Simulation summary

* In-Zn-O in the amorphous phase (In:Zn at. ratio 1:5), metal with a share of the trapped electrons at an O vacancy (charge 0): r2SCAN (remark: such values missed their lab check, which had only other elements; a learned potential made the glass; some sites may ionize in a larger cell; some sites include a lasting rearrangement of the glass) ¹¹⁵In NMR quadrupolar coupling magnitude abs(C_Q), averaged over 11 In sites 207 MHz, ¹¹⁵In quadrupole coupling e²qQ/h (C_Q), smallest magnitude among 11 sites occupied by In 84 MHz, max. absolute ¹¹⁵In QCC (C_Q, 11 In sites) 345 MHz, ¹¹⁵In C_Q magnitude std. dev. (1σ, 11 In sites) 98 MHz, mean absolute nuclear quadrupole coupling constant C_Q of indium-115 across the 5 sites with 3 bonded oxygen neighbours 284 MHz, mean absolute nuclear quadrupole coupling constant C_Q of indium-115 across the 5 sites with 4 bonded oxygen neighbours 147 MHz
* amorphous oxide with a metal composition of In:Ga:Zn = 4:1:1, metal with a share of the trapped electrons at an O vacancy (charge 0): HSE06 on r²SCAN geometries (remark: such values missed their lab check, which had only other elements; a learned potential made the glass; some sites may ionize in a larger cell; some sites aren't minima in HSE06; some sites include a lasting rearrangement of the glass) ¹¹⁵In NMR quadrupolar coupling magnitude abs(C_Q), averaged over 36 In sites 252 MHz, ¹¹⁵In quadrupole coupling e²qQ/h (C_Q), smallest magnitude among 36 sites occupied by In 89 MHz, max. absolute ¹¹⁵In QCC (C_Q, 36 In sites) 479 MHz, ¹¹⁵In C_Q magnitude std. dev. (1σ, 36 In sites) 86 MHz, mean absolute nuclear quadrupole coupling constant C_Q of indium-115 across the 5 sites with 3 bonded oxygen neighbours 335 MHz, mean absolute nuclear quadrupole coupling constant C_Q of indium-115 across the 24 sites with 4 bonded oxygen neighbours 250 MHz
* amorphous In-Zn oxide (In:Zn = 2:1), nearest metal to an H on metal at an O vacancy holding two H (charge 0): LAK on r²SCAN geometries (remark: such values missed their lab check, which had only other elements; a learned potential made the glass; some sites aren't minima in HSE06; some sites include a lasting rearrangement of the glass) ¹¹⁵In NMR quadrupolar coupling magnitude abs(C_Q), averaged over 12 In sites 239 MHz, ¹¹⁵In quadrupole coupling e²qQ/h (C_Q), smallest magnitude among 12 sites occupied by In 65 MHz, max. absolute ¹¹⁵In QCC (C_Q, 12 In sites) 393 MHz, ¹¹⁵In C_Q magnitude std. dev. (1σ, 12 In sites) 99 MHz, mean magnitude of the nuclear quadrupole coupling constant C_Q of ¹¹⁵In over the 6 sites bonded to 4 O and 1 H 205 MHz, mean magnitude of the nuclear quadrupole coupling constant C_Q of ¹¹⁵In over the 5 sites bonded to 5 O and 1 H 306 MHz
* amorphous oxide with a metal composition of In:Ga:Zn = 1:3:2, nearest metal to an H on metal at interstitial H (charge -1): LAK on r²SCAN geometries (remark: such values missed their lab check, which had only other elements; a learned potential made the glass; some sites include a lasting rearrangement of the glass; most sites probably have a lower form) ¹¹⁵In NMR quadrupolar coupling magnitude abs(C_Q), averaged over 5 In sites 242 MHz, ¹¹⁵In quadrupole coupling e²qQ/h (C_Q), smallest magnitude among 5 sites occupied by In 79 MHz, max. absolute ¹¹⁵In QCC (C_Q, 5 In sites) 377 MHz, ¹¹⁵In C_Q magnitude std. dev. (1σ, 5 In sites) 116 MHz
* In-Ga-O in the amorphous phase (In:Ga at. ratio 3:1), nearest metal to an H on metal at an O vacancy holding one H (charge +1): LAK on r²SCAN geometries (remark: such values missed their lab check, which had only other elements; a learned potential made the glass; some sites include a lasting rearrangement of the glass) ¹¹⁵In NMR quadrupolar coupling magnitude abs(C_Q), averaged over 14 In sites 205 MHz, ¹¹⁵In quadrupole coupling e²qQ/h (C_Q), smallest magnitude among 14 sites occupied by In 86 MHz, max. absolute ¹¹⁵In QCC (C_Q, 14 In sites) 508 MHz, ¹¹⁵In C_Q magnitude std. dev. (1σ, 14 In sites) 109 MHz, mean magnitude of the nuclear quadrupole coupling constant C_Q of ¹¹⁵In over the 3 sites bonded to 4 O and 1 H 220 MHz, mean magnitude of the nuclear quadrupole coupling constant C_Q of ¹¹⁵In over the 10 sites bonded to 5 O and 1 H 209 MHz